Computed values

With harmonic transition-state theory on optB88-vdW//rev-vdW-DF2, we obtain for the reaction Ir(Cp)* → Ir(cyclo[CCHCHCHCH])* + H* on Ir(100) (remark: the same calculation in rev-vdW-DF2 missed its lab check on barriers) a log10 of the rate constant of the forward reaction in s⁻¹ at 200 °C of -1.6, a log10 of the rate constant of the forward reaction in s⁻¹ at 300 °C of 0.8 and a log10 of the rate constant of the forward reaction in s⁻¹ at 400 °C of 2.5.
Calculations on the reaction Rh(CH2CHCH2)* → Rh(CH2CHCH)* + H* on Rh(100) with harmonic transition-state theory on r2SCAN+rVV10//rev-vdW-DF2 (remark: the same calculation in rev-vdW-DF2 missed its lab check on barriers) yield a log10 of the rate constant of the forward reaction in s⁻¹ at 200 °C of 10.3, a log10 of the rate constant of the forward reaction in s⁻¹ at 300 °C of 10.8, a log10 of the rate constant of the forward reaction in s⁻¹ at 400 °C of 11.1 and a common logarithm of the rate constant of the back reaction in s⁻¹ per site, at 300 °C and unit coverages of 8.3.
Calculations on the reaction MoF6* → MoF5* + F* on Mo(321) precovered with 10.8 O per nm² (1.11 nm² cell) with harmonic transition-state theory on optB88-vdW//rev-vdW-DF2 (remark: the same calculation in rev-vdW-DF2 missed its lab check on clean surfaces' barriers; the layer rearranges into a higher form than its reference, and a lower one may exist; it may split as it lands; may be too fast, as any rise to the separated fragments isn't counted; further bonds break past the saddle) yield a log10 of the rate constant of the forward reaction in s⁻¹ at 200 °C of 9.3, a log10 of the rate constant of the forward reaction in s⁻¹ at 300 °C of 9.8 and a log10 of the rate constant of the forward reaction in s⁻¹ at 400 °C of 10.2.